Formula	Case	Functional	Remark	Segregation energy relative to the same defect in bulk RuAl (negative = favourable) [eV]
diffusion of the Ru vacancy along the coincidence interface of RuAl(110) with N-terminated TiN(111)	13:21 surface unit cells, twist angle 11.3°, in-plane strain in TiN of 1.7% and -1.2%	RPBE	the same calculation in r2SCAN missed its lab check; an idealized interface	-1.88
diffusion of the Al self-interstitial along the coincidence interface of RuAl(110) with O-terminated α-quartz SiO2(0001)	10:6 surface unit cells, twist angle 0°, in-plane strain in SiO2 of 1.1% and -1%	RPBE	the same calculation in r2SCAN missed its lab check; an idealized interface; not relaxed in its magnetic state; the defect's lowest form includes an antisite, and might come apart; the interface was relaxed in a higher electronic state	-5.02